Computed values

amorphous In-Ga mixed oxide with a molar In-to-Ga ratio of 1:5, O atom (bonded to 3 Ga at 1.88 to 1.92 Å), quenched, defect-free, sample ID 6
functional: r2SCAN with semicore states
remark: such values missed their lab check; a learned potential made the glass
¹⁷O NMR quadrupolar coupling parameter C_Q: 6.53 MHz

reactant complex of the gas-phase addition Mo((CH3)3CN)2Cl2 + H2O → Mo((CH3)3CNH)((CH3)3CN)(OH)Cl2, calculated as a singlet
functional: ωB97M-V//ωB97X-D3(BJ)
remark: not checked against measurements
ΔH_298 with respect to the isolated reactants: -44.1 kJ/mol

Cd (P63/mmc), (10-10) surface, 15.4 Å slab, cut between atomic planes 1.71 Å apart, reconstructed in a cell of 2.96 × 11.61 Å, for the Cd atom 0.95 Å below the outermost atom
functional: r²SCAN
remark: may depend on the slab's thickness
Bader charge: 0.01 e
d_min(Cd-Cd): 2.918 Å

4H-SiC (P63mc), Be on Si's site next to interstitial O, 4H polytype, charge -2, on the Si site with 4 C at 1.89 to 1.90 Å, atom: O with 1 C at 1.43 Å, 1 Be at 1.53 Å and 1 Si at 1.82 Å, part of the defect
functional: r2SCAN ΔSCF
remark: such values missed their lab check
O 1s core-level binding energy shift relative to substitutional O on the C site in charge state +2: -4.05 eV
O 1s initial-state CLS vs. O_C (q = +2): -4.76 eV
final-state component of the O 1s CLS (vs. O_C with q = +2): 0.71 eV

clean Nb(110), reaction N2H4 → NHNH2* + H* (dissociative adsorption), 1.23 nm² slab cell
functional: transition-state theory on RPBE//r2SCAN+rVV10
remark: r2SCAN+rVV10 missed its lab check on barriers
log10 k (s⁻¹) for barrier crossing from the adsorbed state, 100 °C: 7.2
log10 k (s⁻¹) for barrier crossing from the adsorbed state, 200 °C: 8.3
log10 k (s⁻¹) for barrier crossing from the adsorbed state, 300 °C: 9.0
log10 k (s⁻¹) for barrier crossing from the adsorbed state, 400 °C: 9.6

the reaction SiCl4* → SiCl3* + Cl* on Ni-terminated δ-Ni2Si(100) (axes b < a < c) precovered with 7.6 O per nm², 1.05 nm² cell
functional: rev-vdW-DF2
remark: this method missed its lab check on clean surfaces' barriers; the layer has a lower arrangement that the search missed; the surface itself rearranges; counts from the reactant's rearranged layer; may include a further rebuilding of the surface; any barrier to entering the layer is left out
saddle-point energy with respect to the gaseous reactant: -0.04 eV

monoclinic ZrO2 (P21/c), C on O's site next to Y on Zr's site, charge +3, on the O site with 3 Zr at 2.05 to 2.16 Å, atom: C with 2 O at 1.30 to 1.33 Å and 2 Zr at 2.45 to 2.62 Å, part of the defect
functional: r²SCAN
ground-state partial charge on carbon from Bader analysis: 1.14 e

step MoO2F2* + Si* → MoO2F* + SiF* on Mo(110) with a preadsorbed Si coverage of 10.7 nm⁻², simulation cell of 1.12 nm² in the surface plane
functional: r2SCAN+rVV10//rev-vdW-DF2
remark: the same calculation in rev-vdW-DF2 missed its lab check on clean surfaces' barriers; the surface itself rearranges
ΔEa,app (covered − clean), with gas-phase reference states: 2.01 eV